r2SCAN+rVV10 run on Y/Ta-doped HfO2 glass (9 cation % Y and 7 cation % Ta) (remark: a learned potential made the glass) finished: density = 8.932 g/cm³, Young's modulus = 146 GPa, mean coordination of the cations = 6.40, mean bond length = 2.121 Å, formation energy = -3.69 eV/atom
r2SCAN run on amorphous Ni83P17 (remark: a learned potential made the glass) finished: density = 8.341 g/cm³, mean coordination = 11.9, mean bond length = 2.456 Å, formation energy = -0.183 eV/atom
r2SCAN with HSE06's shift run on Al34.2Si5.1Zr3.4O34.9N22.3 glass (remark: a learned potential made the glass) finished: calculated Tauc gap = 3.97 eV, refractive index at 633 nm = 1.905
r2SCAN with HSE06's shift run on La-Zr-Al-O glass (cation ratio La:Zr:Al = 58:27:15) (remark: a learned potential made the glass) finished: calculated Tauc gap = 5.29 eV, refractive index at 633 nm = 2.063
r2SCAN run on Al-doped SiO2 glass (6 cation % Al) (remark: a learned potential made the glass) finished: formation energy = -2.919 eV/atom
r2SCAN with HSE06's shift run on amorphous Hf71Si24Zr5 oxide (remark: a learned potential made the glass) finished: calculated Tauc gap = 5.65 eV, refractive index at 633 nm = 1.943
r2SCAN with HSE06's shift run on silver-germanium-antimony-tellurium glass (9 at.% Ag, 25 at.% Ge, 11 at.% Sb and 55 at.% Te) (remark: a learned potential made the glass) finished: refractive index at 1550 nm = 4.889
r2SCAN run on Zn-Ge-Al-W-O glass (cation ratio Zn:Ge:Al:W = 69:14:11:6) (remark: a learned potential made the glass) finished: static dielectric constant = 11.3
r2SCAN+rVV10 run on Si31.1Al8.8O29.4N30.6 glass (remark: a learned potential made the glass) finished: density = 2.855 g/cm³, Young's modulus = 171 GPa, mean coordination of the cations = 4.09, mean bond length = 1.732 Å, formation energy = -1.95 eV/atom
r2SCAN+rVV10 run on germanium-silicon-tellurium glass (16 at.% Ge, 44 at.% Si and 40 at.% Te) (remark: a learned potential made the glass) finished: density = 4.346 g/cm³, Young's modulus = 40.3 GPa, mean coordination = 3.20, mean bond length = 2.495 Å, formation energy = 0.0973 eV/atom
r2SCAN+rVV10 run on In-Zn-W-O glass (cation ratio In:Zn:W = 61:24:15) (remark: a learned potential made the glass) finished: density = 6.823 g/cm³, Young's modulus = 95.9 GPa, mean coordination of the cations = 5.36, mean bond length = 2.085 Å, formation energy = -1.85 eV/atom
r2SCAN run on Zn-In-Si-O glass (cation ratio Zn:In:Si = 43:37:20) (remark: a learned potential made the glass) finished: static dielectric constant = 12.6
r2SCAN+rVV10 run on amorphous Hf45Al30Ta25 oxide (remark: a learned potential made the glass) finished: density = 7.542 g/cm³, Young's modulus = 127 GPa, mean coordination of the cations = 5.65, mean bond length = 1.998 Å, formation energy = -3.38 eV/atom
r2SCAN run on Ta-Zr-Hf-O glass (cation ratio Ta:Zr:Hf = 68:17:15) (remark: a learned potential made the glass) finished: static dielectric constant = 19.4
r2SCAN+rVV10 run on arsenic-selenium glass (36 at.% As and 64 at.% Se) (remark: a learned potential made the glass) finished: density = 4.374 g/cm³, Young's modulus = 13.6 GPa, mean coordination = 2.36, mean bond length = 2.419 Å, formation energy = -0.0271 eV/atom
r2SCAN with HSE06's shift run on Si-La-Hf-Ti-O glass (cation ratio Si:La:Hf:Ti = 37:35:17:11) (remark: a learned potential made the glass) finished: calculated Tauc gap = 4.93 eV, refractive index at 633 nm = 1.886
r2SCAN run on Ta-Ga-Nb-O glass (cation ratio Ta:Ga:Nb = 50:34:16) (remark: a learned potential made the glass) finished: static dielectric constant = 16.3
r2SCAN with HSE06's shift run on Si23.4Mg13.3Y3.6O47.7N11.9 glass (remark: a learned potential made the glass) finished: calculated Tauc gap = 5.34 eV, refractive index at 633 nm = 1.717
r2SCAN run on Si-B-O glass (cation ratio Si:B = 53:47) (remark: a learned potential made the glass) finished: static dielectric constant = 3.53
r2SCAN run on Hf-Al-O glass (cation ratio Hf:Al = 60:40) (remark: a learned potential made the glass) finished: static dielectric constant = 17.4
r2SCAN+rVV10 run on amorphous Hf51Al29Ta20 oxide (remark: a learned potential made the glass) finished: density = 7.511 g/cm³, Young's modulus = 135 GPa, mean coordination of the cations = 5.58, mean bond length = 1.999 Å, formation energy = -3.43 eV/atom
r2SCAN with HSE06's shift run on W/Zr-doped In2O3 glass (10 cation % W and 5 cation % Zr) (remark: a learned potential made the glass) finished: calculated Tauc gap = 2.91 eV, refractive index at 633 nm = 2.131
r2SCAN+rVV10 run on amorphous Bi53Zr38Nb9 oxide (remark: a learned potential made the glass) finished: density = 7.076 g/cm³, Young's modulus = 70.1 GPa, mean coordination of the cations = 5.69, mean bond length = 2.201 Å, formation energy = -2.44 eV/atom
HSE06 run on arsenic-tellurium-selenium glass (24 at.% As, 48.6 at.% Te and 27.4 at.% Se) (remark: a learned potential made the glass) finished: calculated gap without tail states = 1.48 eV